Simulation summary

The Ca–Hf complex (CaAl–HfAl) in aluminum nitride (charge +1, spin 1/2, about C1 symmetry, nucleus: N with 4 Al at 1.85 to 1.90 Å, 2.76 Å from the atom with the most spin) was studied in r2SCAN on HSE06 geometries (remark: in a test radical the isotropic part was over 25% off the all-electron value), where its isotropic part of the nitrogen-14 hyperfine tensor equals 5.63 MHz and its axial part b of the ¹⁴N hyperfine interaction (A∥ = a_iso + 2b) equals 4.11 MHz.